Q: What does r2SCAN give for SrTa2O3(PO4)2 in R-3m?
A: The density is 5.12 g/cm³, the energy above competing phases is 33 meV/atom and the cohesive energy is 6.38 eV/atom.

Q: What does r2SCAN give for SmCoGa4 in Cmcm?
A: The density is 7.89 g/cm³, the energy above competing phases is 12 meV/atom and the states at Fermi level is 0.32 per eV per atom.

Q: What does r2SCAN+U give for Sr23ZnNi24O72 in Cm?
A: The density is 5.33 g/cm³ and the energy above competing phases is 21 meV/atom.

Task: estimate the r2SCAN result for ordered CaSn0.5Ge0.5SiO5 in P-1.
Answer: density 4.39 g/cm³, energy above competing phases 1 meV/atom and cohesive energy 5.81 eV/atom